Calculated properties

When the (001) surface of Ca2V2O7(O2) (C2/c) (ending in O over O, from the bulk band edges) is calculated with HSE06, the ionization energy is 8.4 eV.

When scandium aluminate perovskite(1 2 1) (top layer O, then 2 O, O and O, from the bulk band edges) is calculated with HSE06, the ionization energy is 8.4 eV.